{"formula": "orthorhombic Ti2TaPt3", "sg": "Imma, no. 74", "case": "niobium incorporated on the titanium sublattice (NbTi) (next to 8 Pt, 2 Ta and 2 Ti), 1/12 substitution", "xc": "DFT-r2SCAN", "lattice constant a [Å]": 3.963, "length of lattice vector b [Å]": 7.953, "cell length c [Å]": 11.89, "⟨d⟩ from the doped site to its 12 NNs [Å]": 2.813, "relative variation of the volume per atom [%]": 0.335}
{"formula": "cubic V15Al", "sg": "Pm-3m, no. 221", "xc": "DFT-r2SCAN", "lattice constant a [Å]": 5.984}
{"formula": "Ti2Si", "sg": "P31m", "xc": "DFT-r2SCAN", "lattice constant a [Å]": 6.860, "cell length c [Å]": 3.459}
{"formula": "fcc Ir", "sg": "Fm-3m, no. 225", "xc": "DFT-PBEsol", "lattice constant a [Å]": 3.833, "experimental value": "a = 3.82 Å (fcc)"}
{"formula": "rhombohedral BaLa2Pt", "sg": "R-3m, no. 166", "xc": "DFT-r2SCAN", "lattice constant a [Å]": 4.313, "cell length c [Å]": 31.23}
{"formula": "orthorhombic Cu2GeSe3", "case": "platinum incorporated on the germanium sublattice (PtGe), 1/5 substitution", "xc": "DFT-r2SCAN", "lattice constant a [Å]": 3.985, "length of lattice vector b [Å]": 11.67, "cell length c [Å]": 5.528, "⟨d⟩ from the doped site to its 4 NNs [Å]": 2.438, "relative variation of the volume per atom [%]": -0.679}
{"formula": "AgInTe2", "sg": "I-42d", "case": "Hf substituting for In, 1 in 8", "xc": "DFT-r2SCAN", "lattice constant a [Å]": 6.514, "cell length c [Å]": 12.89, "⟨d⟩ from the doped site to its 4 NNs [Å]": 2.767, "relative variation of the volume per atom [%]": 0.263}
{"formula": "tetragonal SrCuGa2Al", "sg": "I-4m2, no. 119", "xc": "DFT-r2SCAN", "lattice constant a [Å]": 4.247, "cell length c [Å]": 10.93}
{"formula": "MoPt2-type WPt2", "case": "tin incorporated on the tungsten sublattice (SnW), 1/9 substitution", "xc": "DFT-r2SCAN", "lattice constant a [Å]": 2.791, "length of lattice vector b [Å]": 3.954, "cell length c [Å]": 8.349, "⟨d⟩ from the doped site to its 12 NNs [Å]": 2.831, "relative variation of the volume per atom [%]": 1.242}
{"formula": "trigonal CoAg", "sg": "P-3m1, no. 164", "case": "cadmium incorporated on the silver sublattice (CdAg), 1/18 substitution", "xc": "DFT-PBEsol", "lattice constant a [Å]": 2.691, "cell length c [Å]": 8.781, "⟨d⟩ from the doped site to its 12 NNs [Å]": 2.774, "relative variation of the volume per atom [%]": 0.433}
{"formula": "hexagonal Nb2WCN2", "sg": "P-6m2, no. 187", "xc": "DFT-r2SCAN", "lattice constant a [Å]": 2.943, "cell length c [Å]": 8.661}
{"formula": "monoclinic LiFeMoO4Cl", "sg": "P21/m, no. 11", "case": "gallium incorporated on the iron sublattice (GaFe), 1/4 substitution", "xc": "DFT-r2SCAN", "lattice constant a [Å]": 5.049, "length of lattice vector b [Å]": 6.832, "cell length c [Å]": 6.919, "⟨d⟩ from the doped site to its 4 NNs [Å]": 1.943, "relative variation of the volume per atom [%]": -1.788}
{"formula": "rhombohedral SrHfP2", "sg": "R3m, no. 160", "case": "tellurium incorporated on the phosphorus sublattice (TeP) (6-fold site), 1/14 substitution", "xc": "DFT-r2SCAN", "lattice constant a [Å]": 3.910, "cell length c [Å]": 21.30, "⟨d⟩ from the doped site to its 6 NNs [Å]": 3.026, "relative variation of the volume per atom [%]": 2.118}
{"formula": "trigonal BeZnTe2", "sg": "P3m1, no. 156", "xc": "DFT-HSE06", "lattice constant a [Å]": 4.148, "cell length c [Å]": 6.872, "calculated density [g cm⁻³]": 5.344, "⟨dNN⟩ [Å]": 2.501, "minimum atomic pair distance r_min [Å]": 2.443}
{"formula": "tetragonal Co2AuS4", "sg": "I41/amd, no. 141", "xc": "DFT-r2SCAN", "lattice constant a [Å]": 6.834, "cell length c [Å]": 9.665}
{"formula": "triclinic ordered In0.75Ga0.25Se", "sg": "P-1, no. 2", "case": "cadmium incorporated on the indium sublattice (CdIn) (site 3 of 3), 1/12 substitution", "xc": "rVV10", "lattice constant a [Å]": 4.054, "length of lattice vector b [Å]": 7.038, "cell length c [Å]": 16.92, "⟨d⟩ from the doped site to its 4 NNs [Å]": 2.678, "relative variation of the volume per atom [%]": -0.685}
{"formula": "orthorhombic MnFe3PtNi3", "sg": "Imm2, no. 44", "xc": "DFT-PBEsol", "lattice constant a [Å]": 3.561, "length of lattice vector b [Å]": 3.585, "cell length c [Å]": 14.39}
{"formula": "rhombohedral Zr2V3Ir", "sg": "R-3m, no. 166", "case": "manganese incorporated on the vanadium sublattice (Mn_V), 1/12 substitution", "xc": "DFT-r2SCAN", "lattice constant a [Å]": 5.154, "cell length c [Å]": 12.81, "⟨d⟩ from the doped site to its 6 NNs [Å]": 2.542, "relative variation of the volume per atom [%]": -1.015}
{"formula": "orthorhombic HfPdSb", "sg": "Pnma, no. 62", "case": "cadmium incorporated on the antimony sublattice (CdSb), 1/8 substitution", "xc": "DFT-r2SCAN", "lattice constant a [Å]": 6.622, "length of lattice vector b [Å]": 4.435, "cell length c [Å]": 7.902, "⟨d⟩ from the doped site to its 9 NNs [Å]": 2.856, "relative variation of the volume per atom [%]": 0.023}
{"formula": "FeCo2NiSe6", "sg": "R3", "case": "Pt substituting for Co (site 2 of 2), 1 in 6", "xc": "DFT-r2SCAN", "lattice constant a [Å]": 6.057, "cell length c [Å]": 16.06, "⟨d⟩ from the doped site to its 6 NNs [Å]": 2.515, "relative variation of the volume per atom [%]": 2.074}
{"formula": "orthorhombic Ca2Pt3NiGe4", "sg": "C222, no. 21", "xc": "DFT-r2SCAN", "lattice constant a [Å]": 5.983, "length of lattice vector b [Å]": 5.992, "cell length c [Å]": 10.18}
{"formula": "orthorhombic Mg3ZnS3Te", "sg": "Pmm2, no. 25", "xc": "DFT-HSE06", "lattice constant a [Å]": 4.087, "length of lattice vector b [Å]": 4.135, "cell length c [Å]": 11.46, "calculated density [g cm⁻³]": 3.103, "⟨dNN⟩ [Å]": 2.469, "avg. distance from S to its 4 NNs [Å]": 2.455}
{"formula": "LaNi2O4", "sg": "C2/c", "case": "Mg substituting for La, 1 in 4", "xc": "DFT-r2SCAN", "lattice constant a [Å]": 8.033, "length of lattice vector b [Å]": 9.611, "cell length c [Å]": 5.704, "⟨d⟩ from the doped site to its 8 NNs [Å]": 2.333, "relative variation of the volume per atom [%]": -4.225}
{"formula": "Zn6S3SeTe2", "sg": "P1", "case": "Cl substituting for S (site 1 of 3), 1 in 6", "xc": "DFT-r2SCAN", "lattice constant a [Å]": 4.094, "length of lattice vector b [Å]": 7.035, "cell length c [Å]": 10.64, "⟨d⟩ from the doped site to its 4 NNs [Å]": 2.659, "relative variation of the volume per atom [%]": 2.863}
{"formula": "TaNb2MoGe8", "sg": "Pm", "xc": "DFT-r2SCAN", "lattice constant a [Å]": 6.461, "length of lattice vector b [Å]": 3.479, "cell length c [Å]": 8.878}
{"formula": "monoclinic ScHf3Al8", "sg": "Cm, no. 8", "xc": "DFT-r2SCAN", "lattice constant a [Å]": 9.131, "length of lattice vector b [Å]": 5.272, "cell length c [Å]": 9.136}
{"formula": "tetragonal Mn2Ni9Sb", "sg": "P4/mmm, no. 123", "xc": "DFT-PBEsol", "lattice constant a [Å]": 3.583, "cell length c [Å]": 10.60}
{"formula": "trigonal SnP2O6F2", "sg": "P-3, no. 147", "case": "arsenic incorporated on the phosphorus sublattice (AsP), 1/6 substitution", "xc": "r2SCAN+D3(BJ)", "lattice constant a [Å]": 5.051, "cell length c [Å]": 6.661, "⟨d⟩ from the doped site to its 4 NNs [Å]": 1.677, "relative variation of the volume per atom [%]": 1.761}
{"formula": "trigonal ordered Rb0.5K2.5P", "sg": "P3m1, no. 156", "xc": "DFT-r2SCAN", "lattice constant a [Å]": 5.700, "cell length c [Å]": 10.19}
{"formula": "hexagonal Mn2ZnC", "sg": "P63/mmc, no. 194", "case": "nitrogen incorporated on the carbon sublattice (NC), N doping level: 12.5%", "xc": "DFT-PBEsol", "lattice constant a [Å]": 2.817, "cell length c [Å]": 12.41, "⟨d⟩ from the doped site to its 6 NNs [Å]": 1.918, "relative variation of the volume per atom [%]": 0.029}
{"formula": "rock-salt SnSe", "sg": "Fm-3m", "case": "N substituting for Se, 1 in 16", "xc": "DFT-r2SCAN", "remark": "doubtful: the cells may differ in a second way, such as a distortion that only some of them made, so their differences needn't come from the stated change", "lattice constant a [Å]": 6.049, "⟨d⟩ from the doped site to its 6 NNs [Å]": 2.886, "relative variation of the volume per atom [%]": 1.033}
{"formula": "tetragonal Mn3Fe4Pd3Ni4", "sg": "P4mm, no. 99", "case": "copper incorporated on the nickel sublattice (CuNi) (site 4 of 4), Cu doping level: 12.5%", "xc": "DFT-PBEsol", "lattice constant a [Å]": 2.658, "cell length c [Å]": 24.39, "⟨d⟩ from the doped site to its 12 NNs [Å]": 2.552, "relative variation of the volume per atom [%]": 0.317}